Calculated properties

| compound | space group | case | functional | remark | result |
|---|---|---|---|---|---|
| Cu2HgSiSe4 | I-42m, No. 121 | - | hybrid DFT (HSE06) | - | theoretical direct band gap 1.030 eV; hole conductivity effective mass (directional harmonic mean) 0.353 m_e |
| NiAuSn8 | C222, No. 21 | -3% (001) biaxial strain, out-of-plane dimension fixed | DFT (r2SCAN) | - | mean NN distance 2.691 angstrom; minimum first-shell distance around Sn 2.655 angstrom; distance from tin to the furthest atom in its first coordination sphere 3.259 angstrom |
| Sr6SnO8 | Fm-3m, No. 225 | - | N12 | - | C44 52.45 GPa; ν_H 0.248; v_L (polycrystal) 5.727 km/s; polycrystalline transverse sound velocity 3.313 km/s; Debye temperature (elastic) 425.4 K |
| Ni3AgSb2Bi | Cm, No. 8 | - | DFT (LDA) | - | N(E) within ~0.2 eV of E_F 0.448 states/eV per atom |
| La3Ni2S6 | I4/mmm, No. 139 | (001) biaxial strain, ε = -2.4% | PET-OMat-S (machine-learned potential) | - | energy relative to the unstrained structure 12.90 meV per atom; average in-plane stress (σ_xx + σ_yy)/2 (tensile > 0) -4.098 GPa |
| Li2GeBr4 | I4/mmm, No. 139 | - | PET-MAD-S 1.6 (machine-learned potential) | - | cell volume per atom 29.8 Å3/atom |
| RhCuAl4 | C2/m, No. 12 | - | r2SCAN+rVV10 | - | N(E) within ~0.2 eV of E_F 0.280 states/eV per atom |
| Ru2AgCu3 | Amm2, No. 38 | -1.5% uniaxial deformation along [001] | AM05 | - | N(E) within ~0.2 eV of E_F 1.138 states/eV per atom; energy relative to the unstrained structure 1.522 meV per atom; tension-positive uniaxial stress -2.602 GPa |
| C6H6N2O2Te | P-1, No. 2 | - | r2SCAN+D4+SOC | - | cell volume per atom 11.5 Å3/atom |
| Ga5Al2Sb7 | I-4m2, No. 119 | - | DFT-PBEsol | - | cell volume per atom 28.8 Å3/atom |
| Ca2N2Br | C2/c, No. 15 | +1% (010) biaxial strain, out-of-plane dimension fixed | DFT (r2SCAN) | doubtful: the average over energy may be far from the value at the Fermi level itself, and can even change the other way | N(E) within ~0.2 eV of E_F 0.360 states/eV per atom |
| GeSb4Se7 | P-3m1 | - | hybrid DFT (HSE06) | - | theoretical direct band gap 0.371 eV |
| Ga3Al2P4As | R3m | - | DFT (r2SCAN) | - | cell volume per atom 20.8 Å3/atom |
| CrCo8 | I4/mmm, No. 139 | +0.8% uniaxial deformation along [100] | DFT (r2SCAN) | doubtful | magnetic moment 1.42 μB per atom |
| IrPd2 | I4/mmm, No. 139 | 8 GPa | DFT (r2SCAN) | - | cell parameter a 2.729 angstrom; unit-cell edge length c 11.48 angstrom; ρ 15.73 g/cm^3; mean NN distance 2.697 angstrom; minimum first-shell distance around Ir 2.697 angstrom; distance from iridium to the furthest atom in its first coordination sphere 2.729 angstrom |
| Be2Zn3Se3Te2 | Cm, No. 8 | - | TASK | - | theoretical bandgap energy 3.04 eV |